Simulation summary

- trigonal BaSr2Te3 (space group P-3m1, #164): PET-OMAD-S (machine-learned potential) bulk modulus 33 GPa
- tetragonal Os4Al3Si (space group P4/mmm, #123), keeping the Fe4Al3Si lattice: PBEsol+SOC density of states within about 0.2 eV of the Fermi level 0.419 states/eV per atom
- orthorhombic HfRuVN3 (space group Imm2, #44), keeping the HfTiVN3 lattice: DFT (LDA) density of states within about 0.2 eV of the Fermi level 0.613 states/eV per atom, spin polarisation near the Fermi level 56.40 %, largest spin moment on one atom 0.856 μB
- MgZnGeS4 (space group I-4), +2.4% uniaxial strain along [110]: DD-r2SCANH calculated band gap 4.08 eV
- Ga5SbAs4 (space group I-4): hybrid DFT (HSE06) density 5.317 g/cm³, mean distance to the nearest neighbour 2.480 Å, lattice constant a 9.126 Å, lattice constant c 5.775 Å, mean distance from the Sb site to its 4 nearest neighbours 2.623 Å
- tetragonal NbF4 (space group I4/mmm, #139): vdW-DF2 volume 14.1 Å³/atom
- monoclinic Mg2CoZn2Cd (space group C2/m, #12): DFT (PBEsol) (remark: without LO-TO splitting) highest zone-center phonon 292 cm-1
- trigonal Mn2RuC6N6 (space group P-31m, #162): PBEsol+SOC (remark: not the ground state) largest spin moment on one atom 4.410 μB, largest orbital moment on one atom, in size 0.001 μB
- C54 TiSi2 (space group Fddd, #70), (100) in-plane biaxial strain of -1.6%: hybrid DFT (HSE06) density of states within about 0.2 eV of the Fermi level 0.268 states/eV per atom
- Cu2AgZn (space group P4/mmm), on the lattice of Pd2AgZn: DFT (PBEsol) (remark: without LO-TO splitting) highest zone-center phonon 171 cm-1
- Mg3Mn3Se4Te2 (space group P3m1), +3% biaxial strain in the (0001) plane: hybrid DFT (HSE06) (remark: not the ground state) calculated band gap 1.49 eV
- rhombohedral RbCrSe2 (space group R3m, #160): mTASK calculated band gap 1.18 eV
- cubic SrPd4In (space group F-43m, #216): DFT (r2SCAN) formation energy -0.53 eV/atom
- Y6TeO12 (space group R-3): DFT (r2SCAN) volume 13.6 Å³/atom
- Ca2NbN3 (space group C2/c): HSEsol transverse speed of sound in a polycrystal 3.781 km/s, elastic Debye temperature 510.9 K
- tetragonal W2Al (space group I4/mcm, #140): PET-MAD-S 1.6 (machine-learned potential) (remark: without LO-TO splitting) highest zone-center phonon 553 cm-1